Simulation summary

With DD-PBE0, we obtain for a neutral Ca-on-Ba antisite defect (Ca_Ba) (site 1 of 2) in Ba3CaFe2O9 in P-3m1 (30-atom cell) a calculated widest gap near the Fermi level of 1.467 eV, a calculated gap between filled and empty levels of 1.467 eV, a net spin moment of the cell of 0.000 μB and a largest spin moment on one atom of 2.467 μB. With PBEsol, we obtain for Fe2Pd8Al in C2/m a magnetic moment of 0.71 μB per atom. With HSE06, we obtain for In2Al2SeS3 in Cm a calculated band gap of 0.00 eV. With PET-OMat-S (machine-learned potential), we obtain for MgAu2Bi in P4/mmm an elastic constant C44 of 26.50 GPa and a Poisson's ratio (Hill average) of 0.409. Calculations on Ru2AuAl3 in P4/mmm with MS0 yield a density of states within about 0.2 eV of the Fermi level of 0.216 states/eV per atom. With vdW-DF3-opt1, we obtain for a neutral vacant Te site (Va_Te) in Y3AsTe2 in P-3m1 (54-atom cell) a density of states within about 0.4 eV of the Fermi level of 0.505 states/eV per atom. Calculations on a neutral Se-on-S antisite in Hf3TaS2Se6 in P2/m (36-atom cell) with HSE06+D3(BJ) yield a density of states within about 0.4 eV of the Fermi level of 0.244 states/eV per atom. With HSE06, we obtain for a (110) slab of TiRuIrAl (about 11 Å thick) (remark: doubtful) a work function of 4.48 eV. Calculations on Cd substituting for Na in Na2Ba2UO2S4 in P-1 (16.7% Cd) with HSE06 (remark: doubtful) yield a calculated widest gap near the Fermi level of 1.966 eV. With HSE06, we obtain for Ba2SrSeO6 in Fm-3m a calculated band gap of 4.77 eV. Calculations on Fe5AlSi4 in P4/mmm with MACE-MPA-0 (machine-learned potential) yield a bulk modulus of 293 GPa. Calculations on a two-dimensional crystal of PoHgSe2 in C2/m (4 layers) with revTPSS yield an electron affinity of 4.38 eV. Calculations on a neutral Mo-on-W antisite defect (Mo_W) in W2MoSe2Te4 in P-6m2 (36-atom cell) with HISS yield a calculated widest gap near the Fermi level of 0.250 eV and a calculated gap between filled and empty levels of 0.250 eV. With HSE06, we obtain for the (100) surface of monoclinic Lu2O3 in C2/m (17.9 Å film) a calculated band gap of 4.80 eV. As measured, bulk Lu2O3 (Ia-3) has a band gap of 5.5 eV. With PBEsol, we obtain for Sr3Ni3Ga4 in R3m a bulk modulus of 66 GPa. Calculations on P replacing Bi (P_Bi) in GeBi2Te4 in R-3m (1 in 8) with r2SCAN (remark: doubtful: it includes the strain energy of another functional's geometry) yield a substitution energy of 1.23 eV. With MACE-MPA-0+D3(BJ) (machine-learned potential), we obtain for a two-dimensional crystal of Ca2SCl2 in R-3m (1 layer) a formation energy of -2.46 eV per atom. Calculations on ScBi2SbTe6 in Pm with rVV10 (remark: doubtful) yield an electron effective mass of 0.25 electron masses. Calculations on Cd5Zn2Se7 in R3m with PBEsol yield a formation energy of -0.58 eV per atom. With HSE06, we obtain for S replacing N (S_N) in Hf2CN in I4_1/amd (1 in 8) (remark: doubtful: it includes the strain energy of another functional's geometry) a substitution energy of 2.22 eV. Calculations on HfGeO4 (hafnium germanate) in P4/nbm with PBEsol (remark: doubtful: the cell and its end members may not have kept one structure) yield an energy of mixing from GeO2 and HfO2 in the Pbcn structure of -9.609 meV/atom. With rVV10, we obtain for a two-dimensional crystal of SrCdAsI in R-3m (1 layer) an electron affinity of 5.04 eV. Calculations on a Sc3Ir2Cu(110) slab in P4/mmm (6.7 Å film) with BEEF-vdW (remark: doubtful: it includes the strain energy of another functional's geometry) yield a surface energy of 1.54 J/m². With r²SCAN-L, we obtain for Cu replacing Ir (Cu_Ir) in CaIr2Al9 in P6/mmm (16.7% Cu) a density of states within about 0.4 eV of the Fermi level of 0.251 states/eV per atom.